| crystal | case | theory | remark | molecular adsorption energy (negative if bound) [eV] |
|---|---|---|---|---|
| hydroxylated monoclinic HfO2(-111), with 2.3 terminal OH and 2.3 bridging OH per nm² | MoO2Cl2 adsorbed on a full inhibitor layer of aniline (bound by aniline + OH* → C6H6N* + H2O; 4.6 per nm²), 1.31 nm² cell | HSE06-D3(BJ)//r2SCAN+rVV10 | not checked against measurements | -0.41 |